{"formula": "nickel monoaluminide", "sg": "Pm3̄m", "case": "tantalum atoms randomly occupying aluminum lattice sites, 2.8 per 100 lattice sites, or 6% of the Al sites, begun with parallel moments", "xc": "r2SCAN on PBEsol geometries", "remark": "this functional tends to overestimate metals' moments", "mean size of an atom's magnetic moment [μB]": 0.00, "largest size of an atom's magnetic moment [μB]": 0.00}
{"formula": "AlSc", "sg": "Pm3̄m", "case": "chemical (antisite) disorder, long-range order parameter 0.75, where 1 is ordered and 0 random, begun with parallel moments", "xc": "DFT (PBEsol)", "remark": "relaxed without spin", "mean size of an atom's magnetic moment [μB]": 0.00, "largest size of an atom's magnetic moment [μB]": 0.05}
{"formula": "trinickel aluminide", "sg": "Pm3̄m", "case": "Al lattice sites left vacant at random, 5.8 per 100 lattice sites, or 23% of the Al sites, begun with parallel moments", "xc": "LDA on PBEsol geometries", "remark": "any ferromagnetism of this host is weak, and may not be real", "mean size of an atom's magnetic moment [μB]": 0.24, "largest size of an atom's magnetic moment [μB]": 0.60}
{"formula": "dicobalt silicide", "sg": "Pnma", "case": "Si lattice sites left vacant at random, 3.1 per 100 lattice sites, or 9% of the Si sites, begun with parallel moments", "xc": "LDA on PBEsol geometries", "remark": "any ferromagnetism of this host is weak, and may not be real", "mean size of an atom's magnetic moment [μB]": 0.14, "largest size of an atom's magnetic moment [μB]": 1.16}
{"formula": "amorphous-phase Co₂₀Si₈₀", "case": "melt-quenched, begun with parallel moments", "xc": "DFT (PBEsol)", "remark": "not fully relaxed; a learned potential made the glass", "mean size of an atom's magnetic moment [μB]": 0.00, "largest size of an atom's magnetic moment [μB]": 0.00}
{"formula": "ruthenium aluminide", "sg": "Pm3̄m", "case": "ruthenium atoms randomly occupying aluminum lattice sites, 2.8 per 100 lattice sites, or 6% of the Al sites, begun with parallel moments", "xc": "DFT (PBEsol)", "mean size of an atom's magnetic moment [μB]": 0.04, "largest size of an atom's magnetic moment [μB]": 1.28}
{"formula": "trinickel silicide", "sg": "Pm3̄m", "case": "chemical (antisite) disorder, long-range order parameter 0.74, where 1 is ordered and 0 random, begun with parallel moments", "xc": "DFT (PBEsol)", "mean size of an atom's magnetic moment [μB]": 0.02, "largest size of an atom's magnetic moment [μB]": 0.37}
{"formula": "cobalt disilicide", "sg": "Fm3̄m", "case": "chemical (antisite) disorder, long-range order parameter 0.74, where 1 is ordered and 0 random, begun with parallel moments", "xc": "r2SCAN on PBEsol geometries", "remark": "not fully relaxed; this functional tends to overestimate metals' moments", "mean size of an atom's magnetic moment [μB]": 0.13, "largest size of an atom's magnetic moment [μB]": 1.94}
{"formula": "trichromium silicide", "sg": "Pm3̄n", "case": "chemical (antisite) disorder, long-range order parameter 0.75, where 1 is ordered and 0 random, begun with parallel moments", "xc": "DFT (PBEsol)", "mean size of an atom's magnetic moment [μB]": 0.00, "largest size of an atom's magnetic moment [μB]": 0.02}
{"formula": "titanium trialuminide", "sg": "I4/mmm", "case": "titanium atoms randomly occupying aluminum lattice sites, D022 structure, 6.2 per 100 lattice sites, or 8% of the Al sites, begun with parallel moments", "xc": "DFT (PBEsol)", "remark": "relaxed without spin", "mean size of an atom's magnetic moment [μB]": 0.00, "largest size of an atom's magnetic moment [μB]": 0.02}
{"formula": "cobalt", "sg": "P6₃/mmc", "case": "B atoms randomly occupying interstitial sites, 3.1 per 100 lattice sites, begun with parallel moments", "xc": "LDA on PBEsol geometries", "mean size of an atom's magnetic moment [μB]": 1.43, "largest size of an atom's magnetic moment [μB]": 1.58}